DFT (r2SCAN) predicts that defect chalcopyrite zinc aluminum telluride has an energy of formation of -0.58 eV per atom.
r2SCAN+rVV10 predicts that trigonal Tl2SnAs2O6 (No. 164) has an energy of formation of -1.37 eV per atom.
r2SCAN+rVV10 gives monoclinic ZnNb5S12 (zinc niobium sulfide) (No. 13) an energy of formation of -1.01 eV per atom.
DFT (r2SCAN) predicts that tetragonal intermetallic CoNi2Pd (No. 123) has an energy of formation of 0.05 eV per atom.
DFT (r2SCAN) predicts that monoclinic Ta10C9 (tantalum carbide) (No. 12) has an energy of formation of -0.70 eV per atom. Experiment gives TaC0.90 (alloy, γ, Fm-3m) a formation enthalpy of -132.8 kJ/mol (298 K).
DFT (r2SCAN) gives tetragonal Ni8Be8H (nickel beryllium hydride) (No. 123) an energy of formation of -0.39 eV per atom.
DFT (r2SCAN) gives tetragonal MnU4N8 (manganese uranium nitride) (No. 123) an energy of formation of -1.46 eV per atom.
r2SCAN+rVV10 predicts that rhombohedral Ba3Ca2As2Te2 (No. 166) has an energy of formation of -1.72 eV per atom.